Calculated properties

At the r²SCAN level, Zr4Ta2SiC4 (C2/m) shows a crystallographic density Dx of 8.286 g/cm^3, a mean nearest-neighbour (NN) spacing of 2.279 Å, an a-axis lattice constant of 5.862 Å, a b of 10.09 Å, a cell parameter along the c axis of 5.858 Å and a lattice angle β of the conventional cell of 111.7 deg. At the r²SCAN level, KAgReBr3Cl3 (P1) shows a crystallographic density Dx of 4.089 g/cm^3, a mean nearest-neighbour (NN) spacing of 2.539 Å, an a-axis lattice constant of 6.689 Å, a b of 6.823 Å, a cell parameter along the c axis of 6.891 Å and an average Cl nearest-neighbor distance of 2.367 Å. According to r²SCAN, ordered AlAs0.125P0.375Sb0.5 (R-3m) has a crystallographic density Dx of 4.556 g/cm^3, a mean nearest-neighbour (NN) spacing of 2.636 Å, an a-axis lattice constant of 7.457 Å, a cell parameter along the c axis of 19.77 Å, an average distance from As to its 6 nearest neighbors of 2.601 Å and an average distance from P to its 6 nearest neighbors of 2.553 Å. At the r²SCAN+D3(BJ) level, PdPtSn2S8 (P-1) shows a crystallographic density Dx of 5.328 g/cm^3, a mean nearest-neighbour (NN) spacing of 2.420 Å, an a-axis lattice constant of 5.930 Å, a b of 7.171 Å, a cell parameter along the c axis of 7.171 Å and an average distance from Pd to its 6 nearest neighbors of 2.406 Å. At the r²SCAN level, Y8CuAu5Zn2 (I4/mmm) shows a crystallographic density Dx of 8.659 g/cm^3, a mean nearest-neighbour (NN) spacing of 3.065 Å, an a-axis lattice constant of 5.057 Å, a cell parameter along the c axis of 28.35 Å, an average distance from Au to its 8 nearest neighbors of 3.092 Å and an average distance from Cu to its 8 nearest neighbors of 3.072 Å. At the r²SCAN level, Ti6NiAg3Al2 (I4mm) shows a crystallographic density Dx of 6.274 g/cm^3, a mean nearest-neighbour (NN) spacing of 2.738 Å, an a-axis lattice constant of 3.992 Å, a cell parameter along the c axis of 24.03 Å, an average distance from Ni to its 13 nearest neighbors of 2.868 Å and an average distance from Ag to its 13 nearest neighbors of 2.933 Å. According to GGA-PBEsol, ordered ZnSnP0.5Sb0.5Bi (P1) has a crystallographic density Dx of 6.513 g/cm^3, a mean nearest-neighbour (NN) spacing of 2.525 Å, an a-axis lattice constant of 6.192 Å, a b of 6.231 Å, a cell parameter along the c axis of 7.573 Å and an average distance from Sb to its 4 nearest neighbors of 2.723 Å. At the GGA-PBEsol level, ordered FrZn0.5Cd0.5Sb0.75As0.25 (Imm2) shows a crystallographic density Dx of 6.274 g/cm^3, a mean nearest-neighbour (NN) spacing of 3.056 Å, an a-axis lattice constant of 4.660 Å, a b of 23.91 Å, a cell parameter along the c axis of 8.020 Å and an average distance from As to its 3 nearest neighbors of 2.602 Å. At the r²SCAN level, BaSr3Si6 (Amm2) shows a crystallographic density Dx of 3.719 g/cm^3, a mean nearest-neighbour (NN) spacing of 2.768 Å, an a-axis lattice constant of 4.028 Å, a b of 4.904 Å, a cell parameter along the c axis of 25.71 Å and an average distance from Sr to its 7 nearest neighbors of 3.309 Å. According to HSE, ordered Hf0.25Zr0.75SeH2 (R3m) has a crystallographic density Dx of 6.654 g/cm^3, a mean nearest-neighbour (NN) spacing of 2.171 Å, an a-axis lattice constant of 6.978 Å, a cell parameter along the c axis of 13.78 Å, an average distance from Hf to its 6 nearest neighbors of 2.086 Å and an average distance from Zr to its 6 nearest neighbors of 2.098 Å. According to GGA-PBEsol, Zn2Sn2BiAsSb2 (P1) has a crystallographic density Dx of 6.205 g/cm^3, a mean nearest-neighbour (NN) spacing of 2.574 Å, an a-axis lattice constant of 6.173 Å, a b of 6.219 Å, a cell parameter along the c axis of 7.617 Å and an average distance from As to its 4 nearest neighbors of 2.554 Å. According to HSE, Ba4CaMg3Ge4 (Pm) has a crystallographic density Dx of 4.430 g/cm^3, a mean nearest-neighbour (NN) spacing of 3.078 Å, an a-axis lattice constant of 8.294 Å, a b of 4.844 Å, a cell parameter along the c axis of 8.893 Å and a lattice angle β of the conventional cell of 91.12 deg. According to HSE, ordered RhAsTe0.75Se0.25 (R3) has a crystallographic density Dx of 8.546 g/cm^3, a mean nearest-neighbour (NN) spacing of 2.504 Å, an a-axis lattice constant of 8.614 Å, a cell parameter along the c axis of 10.64 Å, an average distance from Te to its 4 nearest neighbors of 2.597 Å and an average distance from Se to its 4 nearest neighbors of 2.548 Å. According to HSE, ordered Cd0.4Hg0.4Zn0.2Se0.8S0.2 (Cm) has a crystallographic density Dx of 6.351 g/cm^3, a mean nearest-neighbour (NN) spacing of 2.557 Å, an a-axis lattice constant of 14.12 Å, a b of 4.234 Å, a cell parameter along the c axis of 10.44 Å and a lattice angle β of the conventional cell of 119.4 deg. According to r²SCAN, LaY5Ni4Au4 (P1) has a crystallographic density Dx of 8.874 g/cm^3, a mean nearest-neighbour (NN) spacing of 2.639 Å, an a-axis lattice constant of 5.699 Å, a b of 7.697 Å, a cell parameter along the c axis of 7.953 Å and an average distance from La to its 8 nearest neighbors of 3.044 Å. At the HSE level, ordered Cd0.6Hg0.4Se0.6S0.4 (Cm) shows a crystallographic density Dx of 6.209 g/cm^3, a mean nearest-neighbour (NN) spacing of 2.590 Å, an a-axis lattice constant of 22.25 Å, a b of 4.285 Å, a cell parameter along the c axis of 6.060 Å and a lattice angle β of the conventional cell of 105.8 deg. According to r²SCAN, Li3AgBi4Zr2O8Se4 (C222) has a crystallographic density Dx of 7.575 g/cm^3, a mean nearest-neighbour (NN) spacing of 2.373 Å, an a-axis lattice constant of 5.392 Å, a b of 23.99 Å, a cell parameter along the c axis of 5.392 Å and an average distance from Li to its 8 nearest neighbors of 2.621 Å. According to r²SCAN, ordered Be2Hf0.25Zr0.75 (Fmmm) has a crystallographic density Dx of 5.375 g/cm^3, a mean nearest-neighbour (NN) spacing of 2.364 Å, an a-axis lattice constant of 6.459 Å, a b of 7.612 Å, a cell parameter along the c axis of 13.18 Å and an average distance from Hf to its 12 nearest neighbors of 2.717 Å. At the GGA-PBEsol level, TaNb2W6Al3 (Immm) shows a crystallographic density Dx of 13.58 g/cm^3, a mean nearest-neighbour (NN) spacing of 2.733 Å, an a-axis lattice constant of 4.479 Å, a b of 6.307 Å, a cell parameter along the c axis of 13.43 Å and an average distance from Ta to its 8 nearest neighbors of 2.748 Å. According to r²SCAN, ordered ZrNb1.5Ta0.5Ge2 (Pm) has a crystallographic density Dx of 8.872 g/cm^3, a mean nearest-neighbour (NN) spacing of 2.636 Å, an a-axis lattice constant of 6.958 Å, a b of 3.598 Å, a cell parameter along the c axis of 6.973 Å and a lattice angle β of the conventional cell of 90.37 deg. According to GGA-PBEsol, Tl2MnBrCl5 (I4mm) has a crystallographic density Dx of 5.330 g/cm^3, a mean nearest-neighbour (NN) spacing of 2.525 Å, an a-axis lattice constant of 6.801 Å, a cell parameter along the c axis of 9.711 Å, an average Br nearest-neighbor distance of 2.422 Å and an average Cl nearest-neighbor distance of 2.250 Å. According to r²SCAN, Cu7Au (P-6m2) has a crystallographic density Dx of 10.78 g/cm^3, a mean nearest-neighbour (NN) spacing of 2.552 Å, an a-axis lattice constant of 5.202 Å, a cell parameter along the c axis of 4.218 Å, an average distance from Cu to its 12 nearest neighbors of 2.593 Å and an average distance from Au to its 12 nearest neighbors of 2.612 Å. According to HSE, ordered MgAs0.5P3.5 (P1) has a crystallographic density Dx of 2.828 g/cm^3, a mean nearest-neighbour (NN) spacing of 2.274 Å, an a-axis lattice constant of 5.128 Å, a b of 5.193 Å, a cell parameter along the c axis of 7.588 Å and an average distance from P to its 2 nearest neighbors of 2.187 Å. At the r²SCAN level, NbV3As4Te4 (C2) shows a crystallographic density Dx of 7.207 g/cm^3, a mean nearest-neighbour (NN) spacing of 2.660 Å, an a-axis lattice constant of 6.479 Å, a b of 12.47 Å, a cell parameter along the c axis of 6.484 Å and a lattice angle β of the conventional cell of 111.7 deg.